With r²SCAN+rVV10, we obtain for ZrO<sub>2</sub> in space group Pca2₁ (No. 29) (in-plane lattice fixed to the polar phase's (011) plane at +3% biaxial strain, most stable orientation of this phase) (remark: not checked against measurements) a min(a<sub>pc</sub>, b<sub>pc</sub>, c<sub>pc</sub>) of 5.074 Å, an intermediate pseudocubic lattice constant of 5.114 Å and a long-axis lattice parameter of the pseudocubic cell of 5.429 Å. Calculations on HfO<sub>2</sub> (polar orthorhombic Pca2₁) doped with Y on 6.25% of the cation sublattice and charge-balanced by vacancies on 1.56% of O sites (epitaxially strained to the (111) plane of the polar phase at -2% biaxial strain, in its own lowest-energy orientation, single Hf<sub>30</sub>Y<sub>2</sub>O<sub>63</sub> SQS) with PBEsol (remark: not checked against measurements) yield a min(a<sub>pc</sub>, b<sub>pc</sub>, c<sub>pc</sub>) of 5.009 Å, an intermediate pseudocubic lattice constant of 5.041 Å and a long-axis lattice parameter of the pseudocubic cell of 5.192 Å. Calculations on HfO<sub>2</sub> (polar orthorhombic Pca2₁) doped with In on 6.25% of the cation sublattice and charge-balanced by vacancies on 1.56% of O sites (epitaxially strained to the (001) plane of the polar phase at 0% biaxial strain, in its own lowest-energy orientation, single Hf<sub>30</sub>In<sub>2</sub>O<sub>63</sub> SQS) with r2SCAN (remark: not checked against measurements) yield a min(a<sub>pc</sub>, b<sub>pc</sub>, c<sub>pc</sub>) of 5.040 Å, an intermediate pseudocubic lattice constant of 5.077 Å and a long-axis lattice parameter of the pseudocubic cell of 5.248 Å. With LDA, we obtain for m-phase HfO<sub>2</sub> (P21/c) containing strontium at 3.12% and tungsten at 3.12% of all cations (zero external stress, random alloy modelled by one Hf<sub>30</sub>SrWO<sub>64</sub> SQS) (remark: not checked against measurements) a min(a<sub>pc</sub>, b<sub>pc</sub>, c<sub>pc</sub>) of 5.061 Å, an intermediate pseudocubic lattice constant of 5.154 Å and a long-axis lattice parameter of the pseudocubic cell of 5.211 Å. With HSE06, we obtain for monoclinic (P21/c) Hf0.5Zr0.5O2 with Ga on 3.12% of the cation sites and P on 3.12% of the cation sites (stress-free, one quasi-random Hf15Zr15GaPO64 cell) (remark: not checked against measurements) a min(a<sub>pc</sub>, b<sub>pc</sub>, c<sub>pc</sub>) of 5.127 Å, an intermediate pseudocubic lattice constant of 5.161 Å and a long-axis lattice parameter of the pseudocubic cell of 5.350 Å. Calculations on HfO<sub>2</sub> (polar orthorhombic Pca2₁) doped with Gd on 12.5% of the cation sublattice and charge-balanced by vacancies on 3.12% of O sites (epitaxially strained to the (001) plane of the polar phase at -2% biaxial strain, in its own lowest-energy orientation, single Hf<sub>28</sub>Gd<sub>4</sub>O<sub>62</sub> SQS) with r2SCAN (remark: not checked against measurements) yield a min(a<sub>pc</sub>, b<sub>pc</sub>, c<sub>pc</sub>) of 4.976 Å, an intermediate pseudocubic lattice constant of 5.168 Å and a long-axis lattice parameter of the pseudocubic cell of 5.310 Å. Calculations on Gd-doped orthorhombic Pbcn Hf<sub>0.75</sub>Zr<sub>0.25</sub>O<sub>2</sub> with 6.25% of cation sites doped and charge-compensating O vacancies on 1.56% of O sites (zero external stress, random alloy modelled by one Hf<sub>23</sub>Zr<sub>7</sub>Gd<sub>2</sub>O<sub>63</sub> SQS) with r²SCAN+rVV10 (remark: not checked against measurements) yield a min(a<sub>pc</sub>, b<sub>pc</sub>, c<sub>pc</sub>) of 4.983 Å, an intermediate pseudocubic lattice constant of 5.212 Å and a long-axis lattice parameter of the pseudocubic cell of 5.679 Å. Calculations on Ba-doped orthorhombic Pbcn HfO<sub>2</sub> with 6.25% of cation sites doped and charge-compensating O vacancies on 3.12% of O sites (epitaxially strained to the (111) plane of the polar phase at +2% biaxial strain, in its own lowest-energy orientation, single Hf<sub>30</sub>Ba<sub>2</sub>O<sub>62</sub> SQS) with PBEsol (remark: not checked against measurements) yield a min(a<sub>pc</sub>, b<sub>pc</sub>, c<sub>pc</sub>) of 5.049 Å, an intermediate pseudocubic lattice constant of 5.237 Å and a long-axis lattice parameter of the pseudocubic cell of 5.452 Å. With HSE06, we obtain for tetragonal (P42/nmc) Hf<sub>0.5</sub>Zr<sub>0.5</sub>O<sub>2</sub> co-doped with 9.38 at.% Ga and 9.38 at.% P (cation basis) (zero external stress, random alloy modelled by one Hf<sub>13</sub>Zr<sub>13</sub>Ga<sub>3</sub>P<sub>3</sub>O<sub>64</sub> SQS) (remark: not checked against measurements; the tetragonal cell is distorted, and is tetragonal only on average) a min(a<sub>pc</sub>, b<sub>pc</sub>, c<sub>pc</sub>) of 5.060 Å, an intermediate pseudocubic lattice constant of 5.062 Å and a long-axis lattice parameter of the pseudocubic cell of 5.181 Å. With LDA, we obtain for tetragonal (P42/nmc) ZrO2 with Ga on 9.38% of the cation sites and V on 9.38% of the cation sites (stress-free, one quasi-random Zr26Ga3V3O64 cell) (remark: not checked against measurements; the tetragonal cell is distorted, and is tetragonal only on average) a min(a<sub>pc</sub>, b<sub>pc</sub>, c<sub>pc</sub>) of 4.986 Å, an intermediate pseudocubic lattice constant of 5.000 Å and a long-axis lattice parameter of the pseudocubic cell of 5.182 Å. With r²SCAN+rVV10, we obtain for La/H co-doped HfO<sub>2</sub> (antipolar o-phase, Pbca, 3.12% La on cation sites, 1.56% H on anion sites) (zero external stress, random alloy modelled by one Hf<sub>31</sub>LaO<sub>63</sub>H SQS) (remark: not checked against measurements) a min(a<sub>pc</sub>, b<sub>pc</sub>, c<sub>pc</sub>) of 5.009 Å, an intermediate pseudocubic lattice constant of 5.066 Å and a long-axis lattice parameter of the pseudocubic cell of 5.230 Å. With PBEsol, we obtain for antipolar orthorhombic (Pbca) HfO2 with Mg on 3.12% of the cation sites and compensating vacancies on 1.56% of the O sites (clamped to the polar phase's (001) plane at +2% biaxial strain, in its own lowest orientation, one quasi-random Hf31MgO63 cell) (remark: not checked against measurements) a min(a<sub>pc</sub>, b<sub>pc</sub>, c<sub>pc</sub>) of 4.919 Å, an intermediate pseudocubic lattice constant of 5.116 Å and a long-axis lattice parameter of the pseudocubic cell of 5.325 Å. Calculations on Hf<sub>0.5</sub>Zr<sub>0.5</sub>O<sub>2</sub> (polar orthorhombic Pca2₁) doped with Gd on 12.5% of the cation sublattice and charge-balanced by vacancies on 3.12% of O sites (epitaxially strained to the (001) plane of the polar phase at -2% biaxial strain, in its own lowest-energy orientation, single Hf<sub>14</sub>Zr<sub>14</sub>Gd<sub>4</sub>O<sub>62</sub> SQS) with PBEsol (remark: not checked against measurements) yield a min(a<sub>pc</sub>, b<sub>pc</sub>, c<sub>pc</sub>) of 4.979 Å, an intermediate pseudocubic lattice constant of 5.152 Å and a long-axis lattice parameter of the pseudocubic cell of 5.298 Å. With LDA, we obtain for Gd-doped antipolar orthorhombic Pbca ZrO<sub>2</sub> with 12.5% Gd on the cation sites and 3.12% charge-compensating O vacancies on the O sites (epitaxially strained to the (001) plane of the polar phase at 0% biaxial strain, in its own lowest-energy orientation, single Zr<sub>28</sub>Gd<sub>4</sub>O<sub>62</sub> SQS) (remark: not checked against measurements) a min(a<sub>pc</sub>, b<sub>pc</sub>, c<sub>pc</sub>) of 5.064 Å, an intermediate pseudocubic lattice constant of 5.089 Å and a long-axis lattice parameter of the pseudocubic cell of 5.228 Å. Calculations on antipolar orthorhombic (Pbca) HfO2 with Sc on 6.25% of the cation sites and compensating vacancies on 1.56% of the O sites (clamped to the polar phase's (001) plane at +2% biaxial strain, in its own lowest orientation, one quasi-random Hf30Sc2O63 cell) with r2SCAN (remark: not checked against measurements) yield a min(a<sub>pc</sub>, b<sub>pc</sub>, c<sub>pc</sub>) of 4.938 Å, an intermediate pseudocubic lattice constant of 5.130 Å and a long-axis lattice parameter of the pseudocubic cell of 5.345 Å. Calculations on antipolar orthorhombic (Pbca) HfO<sub>2</sub> co-doped with 9.38 cat.% La and 9.38 cat.% P (zero external stress, random alloy modelled by one Hf<sub>26</sub>La<sub>3</sub>P<sub>3</sub>O<sub>64</sub> SQS) with r2SCAN (remark: not checked against measurements) yield a min(a<sub>pc</sub>, b<sub>pc</sub>, c<sub>pc</sub>) of 5.054 Å, an intermediate pseudocubic lattice constant of 5.088 Å and a long-axis lattice parameter of the pseudocubic cell of 5.324 Å.